We ran r2SCAN on CuSn2 [Pnnm] (cell parameters taken from AuSn2) (remark: without LO-TO splitting) and found that its maximum zone-center phonon frequency (no LO-TO splitting) is 157 1/cm.
When BeCdGe2As4 [I-4] is calculated with LDA, the lowest ω_opt(Γ) (< 0 if imaginary) is 65.92 1/cm.
We ran vdW-DF3-opt2 on BaPdP [P63/mmc] (on the lattice of BaCuP) and found that its electronic DOS in a window of about ±0.2 eV centered on the Fermi energy is 0.683 states/eV per atom.
When SrMgAu2Al2 [P-3m1] is calculated with r2SCAN, the lowest ω_opt(Γ) (< 0 if imaginary) is 61.28 1/cm.